[MACE-MPA-0 (machine-learned potential)] Co3Ti3Ge2Si in P-6, hexagonal: volume = 13.5 Å³/atom
[PET-OMAD-S (machine-learned potential)] AlGa3P4 in Amm2, orthorhombic: volume = 20.2 Å³/atom
[PET-MAD-S 1.6 (machine-learned potential)] GaAlF6 in P4/mmm, tetragonal: volume = 12.5 Å³/atom
[PET-OMat-S (machine-learned potential)] Pd3NiSiGe3 in Pm, monoclinic: volume = 15.5 Å³/atom
[GGA-PBE] GaInS3 in R3c, rhombohedral: volume = 20.7 Å³/atom
[GGA-PBE] Pb4MgSe3Te2 in Cm, monoclinic: volume = 30.6 Å³/atom
[rev-vdW-DF2] Ti3HfS8 in P-3m1, trigonal: volume = 19.3 Å³/atom
[SevenNet-0 (machine-learned potential)] NbTaY3La3O14 in P1, triclinic: volume = 14.4 Å³/atom